Calculations on Al on the Si site complexed with F on the O site in zirconium(IV) silicate (I4$_1$/amd, no. 141) (charge -1, spin 1/2, about Cs symmetry, nucleus: Zr with 7 O at 2.16 to 2.34 Å and 1 F at 2.25 Å, with the most spin) with hybrid DFT (HSE06) (remark: hardly checked against measurements for such a metal; much of the isotropic part may be the PAW potential's error; the isotropic part is numerically unsure by about 3 MHz; the orbital term is left out, and may be large; the isotropic part lacks core polarization) yield an A(⁹¹Zr) principal value (smallest in magnitude) of 139 MHz, a zirconium-91 principal hyperfine coupling (intermediate in magnitude) of 139 MHz and a ⁹¹Zr principal hyperfine coupling constant of largest magnitude of 223 MHz.

With hybrid DFT (HSE06), we obtain for Y on the Zr site complexed with an O vacancy in ordered Hf$_{0.5}$Zr$_{0.5}$O$_2$ (Pc, no. 7) (polar orthorhombic phase, Hf and Zr in alternate (001) planes, charge 0, spin 1/2, on the O site with 1 Hf and 2 Zr at a mean 2.11 Å, about C1 symmetry, nucleus: Zr with 6 O at 2.01 to 2.25 Å, 3.59 Å from the atom with the most spin) (remark: the isotropic part is numerically unsure by about 3 MHz; the isotropic part lacks core polarization) an A(⁹¹Zr) principal value (smallest in magnitude) of -28.0 MHz, a zirconium-91 principal hyperfine coupling (intermediate in magnitude) of -31.2 MHz and a ⁹¹Zr principal hyperfine coupling constant of largest magnitude of -61.1 MHz.

Calculations on Ge on the Zr site complexed with Y on the Zr site in monoclinic zirconium(IV) oxide (P2$_1$/c, no. 14) (charge 0, spin 1/2, about C1 symmetry, nucleus: Zr with 7 O at 2.07 to 2.21 Å, 2.18 Å from the atom with the most spin) with hybrid DFT (HSE06) (remark: a lower, rearranged state exists; the isotropic part is numerically unsure by about 3 MHz; the isotropic part lacks core polarization) yield an A(⁹¹Zr) principal value (smallest in magnitude) of 5.45 MHz, a zirconium-91 principal hyperfine coupling (intermediate in magnitude) of 5.98 MHz and a ⁹¹Zr principal hyperfine coupling constant of largest magnitude of 6.69 MHz.

With hybrid DFT (HSE06), we obtain for Ca on the Hf site complexed with Zr on the Hf site in monoclinic hafnium(IV) oxide (charge -1, spin 1/2, about C1 symmetry, nucleus: Zr with 7 O at 1.95 to 2.30 Å, part of the defect, 3.83 Å from the atom with the most spin) (remark: this charge is never the stable one; the isotropic part is numerically unsure by about 3 MHz; the isotropic part lacks core polarization) an A(⁹¹Zr) principal value (smallest in magnitude) of -0.08 MHz, a zirconium-91 principal hyperfine coupling (intermediate in magnitude) of 0.19 MHz and a ⁹¹Zr principal hyperfine coupling constant of largest magnitude of 0.22 MHz.